Computed values

1. interstitial H at the Σ3 (112)[1-10] symmetric tilt grain boundary in diamond-cubic Si, charge state +1, single solute atom in a 1.45 nm² boundary cell: HSE06 (remark: not checked against measurements; no finite-size charge correction) segregation energy at the most stable site, relative to an interstitial site in bulk Si (negative = favorable segregation) -0.41 eV